Task: estimate the r²SCAN+rVV10 result for the reaction SiH2Cl2(g) → SiH2Cl* + Cl* (dissociative adsorption; SiH2Cl goes to the Ge atom and Cl to the Sn atom) at neighbouring atoms of two dimers in one row (bare Ge and bare Sn) on otherwise H-saturated Ge(001)(2×1) (2.56 nm² surface cell).
Answer: ZPE shift of the forward reaction barrier, from the adsorbed state -0.02 eV, zero-point energy correction to the transition-state energy relative to the separated reactants 0.00 eV, change in zero-point energy on adsorption, before reaction 0.02 eV and zero-point energy correction to the reaction energy from the separated reactants to the product 0.01 eV

Task: estimate the r²SCAN+rVV10 result for the etch step (*Ge)Si(OH)3 + HCl(g) → *GeH + SiCl(OH)3(g) (HCl breaking the last Si-Ge back bond) on (111)-oriented germanium in which every top surface atom carries one H atom (1.25 nm² surface cell).
Answer: zero-point energy term ΔZPE in the reaction barrier from the adsorbed state -0.04 eV, ZPE correction to the transition-state energy relative to the separated reactants 0.02 eV, change in zero-point energy upon adsorption, before reaction 0.07 eV and zero-point vibrational energy (ZPVE) correction to the reaction energy, with reactants and products at infinite separation 0.03 eV

Q: What does r²SCAN+rVV10 give for the reaction O-H* + SiH(NMe2)3 → O-SiH(NMe2)2* + HNMe2 (first ligand exchange) on hydroxylated α-Al2O3(0001) with 5.1 terminal OH and 5.1 bridging OH per nm² (1.37 nm² surface cell)?
A: The ZPE shift of the forward reaction barrier, from the adsorbed state is -0.09 eV, the zero-point energy correction to the transition-state energy relative to the separated reactants is -0.06 eV, the change in zero-point energy on adsorption, before reaction is 0.03 eV and the ZPE contribution to the overall reaction energy, with reactants and products both at infinite separation is 0.01 eV.

Q: What does r²SCAN+rVV10 give for the reaction PH2C(CH3)3(g) → PHC(CH3)3* + H* (dissociative adsorption) at the two atoms of one dimer (bare As and bare As) on adsorbate-free AlAs(001)-c(4×4)β (site on the central dimer of its block, 1.28 nm² cell)?
A: The vibrational zero-point contribution to the energy barrier from the adsorbed state is -0.10 eV, the zero-point energy correction to the transition-state energy relative to the separated reactants is -0.10 eV and the ZPE contribution to the adsorption energy of the intact reactant is 0.01 eV.

Q: What does r²SCAN+rVV10 give for the reaction AsH3(g) → AsH2* + H* (dissociative adsorption; AsH2 goes to the Ga atom and H to the N atom) at two bonded surface atoms (bare Ga and bare N) on clean GaAs(110) (1.35 nm² cell)?
A: The ZPE shift of the forward reaction barrier, from the adsorbed state is -0.12 eV, the zero-point energy correction to the transition-state energy relative to the separated reactants is -0.06 eV, the change in zero-point energy on adsorption, before reaction is 0.06 eV and the zero-point energy correction to the reaction energy from the separated reactants to the product is 0.14 eV.

Q: What does r²SCAN+rVV10 give for the etch step (*P)2(*PH)GaBr → the surface without it + GaBr(g) (GaBr leaving; once the site has reacted with 1 HBr) on clean (110) surface of GaP (1.25 nm² surface cell) (remark: a structure isn't fully relaxed; it's only for a move to another site; its electronic state is in doubt; the saddle may be that of another motion)?
A: The ΔE_ZPE for the activation barrier is -0.07 eV.

Q: What does r²SCAN+rVV10 give for the etch step (*Si)2(*SiH)SiF + HF(g) + HF(g) → (*Si)(*SiH)SiF2 + *SiH + HF(g) (HF breaking the Si-Si back bond, with a second HF as the proton's relay) on mono-H-terminated Si(100)-(2×1) (one H bonded to each dimer atom) (1.18 nm² surface cell) (remark: the relay never takes the proton)?
A: The difference in zero-point energy between the transition state and the adsorbed state (TS minus adsorbed) is -0.15 eV and the zero-point energy correction to the transition-state energy, relative to the separated reactants is 0.00 eV.

Task: estimate the r²SCAN+rVV10 result for the reaction ZrCp(NMe2)3 → Zr(C5H5)(NMe2)2* + NMe2* (dissociative adsorption) on adsorbate-free TiN(100) (1.16 nm² surface cell) (remark: a structure isn't fully relaxed; crowded by its periodic images; its electronic state is in doubt).
Answer: ZPE shift of the forward reaction barrier, from the adsorbed state -0.03 eV and zero-point energy correction to the transition-state energy relative to the separated reactants 0.01 eV